With r²SCAN, we obtain for Sc4SbSeBr4 (space group P3m1) a reflectance contrast between polarisations at 555 nm of 21 points.
Calculations on Cu3CsSe3 (space group Pm-3n) with r²SCAN yield a reflectance contrast between polarisations at 555 nm of 0 points.
Calculations on Mo3O7F2 (space group C2) with r²SCAN yield a reflectance contrast between polarisations at 555 nm of 0 points.
Calculations on Cu3BS4 (space group P-43m) with r²SCAN yield a reflectance contrast between polarisations at 555 nm of 0 points.
Calculations on Mg2K3RbSb2 (space group P4mm) with r²SCAN yield a reflectance contrast between polarisations at 555 nm of 5 points.
Calculations on Y2LaSr2Se4I2 (space group R-3m) with r²SCAN+rVV10 yield a reflectance contrast between polarisations at 555 nm of 7 points.
Calculations on Sc6MgS8 (space group Fm-3m) with r²SCAN yield a reflectance contrast between polarisations at 555 nm of 0 points.
With r²SCAN+rVV10, we obtain for Y3CaTe3I2 (space group R3m) a reflectance contrast between polarisations at 555 nm of 28 points.
Calculations on Ga7N6 (space group R3m) with r²SCAN yield a reflectance contrast between polarisations at 555 nm of 16 points.
Calculations on NbSc4N5 (space group I4/m) with r²SCAN yield a reflectance contrast between polarisations at 555 nm of 1 points.